When gaseous WBr4 (name: tungsten tetrabromide) is calculated with ωB97M-V without VV10//ωB97X-D3(BJ), the dipole moment is 0.01 D.
When a neutral B atom interacting with a neutral Mn atom in vacuum (lowest-lying state found, taken as positive with the positive pole at Mn) is calculated with scalar-relativistic r2SCAN, the dipole moment (0.35 Å apart) is 1.96 D, the dipole moment (0.4 Å apart) is 1.69 D, the dipole moment (0.45 Å apart) is 1.56 D, the dipole moment (0.5 Å apart) is 1.56 D, the dipole moment (0.6 Å apart) is -3.25 D and the dipole moment (0.7 Å apart) is -2.99 D.
We ran rev-vdW-DF2 on gaseous Mo(C5Me5)(CH2SiMe3)O2 (CH2SiMe3 has SMILES C[Si](C)(C)[CH2-]) (from the crystal with space group Pnma, 4 formula units per primitive cell, hypothetical packing copied from the W analogue) and found that its dipole moment is 4.95 D, its mean Mo-O bond length is 1.725 Å and its mean Mo-C bond length is 2.401 Å.
We ran ωB97M-V without VV10//ωB97X-D3(BJ) on gaseous HfH(NMe2)2 (name: bis(dimethylamido)hydridohafnium) and found that its dipole moment is 1.83 D.